First-principles data

| Crystal | Space group | Case | Method | Remark | Result |
|---|---|---|---|---|---|
| c-boron nitride | - | $\mathrm{Cr_{i}}$ center, in the lowest form on its migration path | r2SCAN | not checked against measurements | lowest principal value of the force dipole tensor at defect charge q = 0 (positive when it dilates the crystal) 23.8 eV; median of the three elastic dipole tensor eigenvalues for the defect with charge 0 (positive when the crystal tends to expand) 39.5 eV; largest principal value of the elastic dipole tensor in charge state 0 (positive for lattice expansion) 62.2 eV |
| o-hafnia | #29 | $\mathrm{H_{i}}$-$\mathrm{Y_{Hf}}$ pair, in its lowest form at each charge | HSE06 | not checked against measurements | P$_{min}$ (q = -2, E$_{F}$ at VBM), lowest principal value of the elastic dipole tensor P$_{ij}$ (P > 0 for expansion) 5.7 eV; second-largest principal value of the elastic dipole tensor P$_{ij}$ at q = -2 with the Fermi level at the valence band edge (positive sign for expansion) 11.7 eV; largest principal value of the elastic dipole tensor in charge state -2 with the Fermi level at the VBM (positive for lattice expansion) 23.4 eV |
| alpha-aluminum oxide | - | $\mathrm{Ca_{Al}}$-$\mathrm{C_{O}}$ pair, in its lowest form at each charge | DD-r2SCAN | not checked against measurements | P$_{min}$ (q = +1, E$_{F}$ at VBM), lowest principal value of the elastic dipole tensor P$_{ij}$ (P > 0 for expansion) 22.1 eV; second-largest principal value of the elastic dipole tensor P$_{ij}$ at q = +1 with the Fermi level at the valence band edge (positive sign for expansion) 27.1 eV; largest principal value of the elastic dipole tensor in charge state +1 with the Fermi level at the VBM (positive for lattice expansion) 43.4 eV |
| 4H-silicon carbide | - | Si-site vanadium paired with a Si antisite on the C site, in its lowest form at each charge | DD-r2SCAN | not checked against measurements | lowest principal value of the force dipole tensor at defect charge q = 0 (positive when it dilates the crystal) 14.0 eV; median of the three elastic dipole tensor eigenvalues for the defect with charge 0 (positive when the crystal tends to expand) 29.8 eV; largest principal value of the elastic dipole tensor in charge state 0 (positive for lattice expansion) 30.1 eV |
| monoclinic ZrO2 | P21/c | F on O's site next to Nb on Zr's site, in its lowest form at each charge | HSE06 | the supercell may bias an open shell's anisotropy; not checked against measurements | P$_{min}$ (q = +1, E$_{F}$ at VBM), lowest principal value of the elastic dipole tensor P$_{ij}$ (P > 0 for expansion) -6.1 eV; second-largest principal value of the elastic dipole tensor P$_{ij}$ at q = +1 with the Fermi level at the valence band edge (positive sign for expansion) -0.6 eV; largest principal value of the elastic dipole tensor in charge state +1 with the Fermi level at the VBM (positive for lattice expansion) 0.5 eV |
| wurtzite AlN | P63mc | Be on Al's site next to C on N's site, in its lowest form at each charge | HSE06 | not checked against measurements | lowest principal value of the force dipole tensor at defect charge q = 0 (positive when it dilates the crystal) 0.2 eV; median of the three elastic dipole tensor eigenvalues for the defect with charge 0 (positive when the crystal tends to expand) 2.0 eV; largest principal value of the elastic dipole tensor in charge state 0 (positive for lattice expansion) 2.0 eV |
| GaN (gallium(III) nitride) | - | $\mathrm{Vac_{N}}$-$\mathrm{In_{Ga}}$ pair, in its lowest form at each charge | HSE06 | not checked against measurements | P$_{min}$ (q = +1, E$_{F}$ at VBM), lowest principal value of the elastic dipole tensor P$_{ij}$ (P > 0 for expansion) 3.3 eV; second-largest principal value of the elastic dipole tensor P$_{ij}$ at q = +1 with the Fermi level at the valence band edge (positive sign for expansion) 6.7 eV; largest principal value of the elastic dipole tensor in charge state +1 with the Fermi level at the VBM (positive for lattice expansion) 7.7 eV |
| β-Ga2O3 | C2/m | Be on Ga's site next to S on O's site, in its lowest form at each charge | HSE06 | not checked against measurements | P$_{min}$ (q = -1, E$_{F}$ at VBM), lowest principal value of the elastic dipole tensor P$_{ij}$ (P > 0 for expansion) 0.1 eV; second-largest principal value of the elastic dipole tensor P$_{ij}$ at q = -1 with the Fermi level at the valence band edge (positive sign for expansion) 0.2 eV; largest principal value of the elastic dipole tensor in charge state -1 with the Fermi level at the VBM (positive for lattice expansion) 10.6 eV |
| alpha-calcium fluoride | - | $\mathrm{Vac_{F}}$-$\mathrm{Vac_{F}}$ pair, in its lowest form at each charge | DD-r2SCAN | not checked against measurements | lowest principal value of the force dipole tensor at defect charge q = 0 (positive when it dilates the crystal) 0.4 eV; median of the three elastic dipole tensor eigenvalues for the defect with charge 0 (positive when the crystal tends to expand) 1.8 eV; largest principal value of the elastic dipole tensor in charge state 0 (positive for lattice expansion) 3.0 eV |
| HfSiO4 | I41/amd | Y on Hf's site next to interstitial H, in its lowest form at each charge | DD-r2SCAN | not checked against measurements | lowest principal value of the force dipole tensor at defect charge q = 0 (positive when it dilates the crystal) 12.4 eV; median of the three elastic dipole tensor eigenvalues for the defect with charge 0 (positive when the crystal tends to expand) 15.0 eV; largest principal value of the elastic dipole tensor in charge state 0 (positive for lattice expansion) 17.3 eV |
| CuAu-I ordered In$_{0.5}$Ga$_{0.5}$As | #115 | $\mathrm{In_{As}}$ center, an ordered alloy, in its lowest form at each charge | HSE06 | the spin is unsure; not checked against measurements | P$_{min}$ (q = +2, E$_{F}$ at VBM), lowest principal value of the elastic dipole tensor P$_{ij}$ (P > 0 for expansion) 4.0 eV; second-largest principal value of the elastic dipole tensor P$_{ij}$ at q = +2 with the Fermi level at the valence band edge (positive sign for expansion) 4.4 eV; largest principal value of the elastic dipole tensor in charge state +2 with the Fermi level at the VBM (positive for lattice expansion) 17.7 eV |
| α-quartz SiO2 | P3221 | As on Si's site next to S on O's site, in its lowest form at each charge | HSE06 | the supercell may bias an open shell's anisotropy; not checked against measurements | lowest principal value of the force dipole tensor at defect charge q = 0 (positive when it dilates the crystal) 4.7 eV; median of the three elastic dipole tensor eigenvalues for the defect with charge 0 (positive when the crystal tends to expand) 6.0 eV; largest principal value of the elastic dipole tensor in charge state 0 (positive for lattice expansion) 8.9 eV |
| cubic yttria | - | $\mathrm{Vac_{O}}$-$\mathrm{Ca_{Y}}$ pair, in its lowest form at each charge | DD-r2SCAN | the supercell may bias an open shell's anisotropy; not checked against measurements | lowest principal value of the force dipole tensor at defect charge q = 0 (positive when it dilates the crystal) 1.9 eV; median of the three elastic dipole tensor eigenvalues for the defect with charge 0 (positive when the crystal tends to expand) 2.3 eV; largest principal value of the elastic dipole tensor in charge state 0 (positive for lattice expansion) 2.8 eV |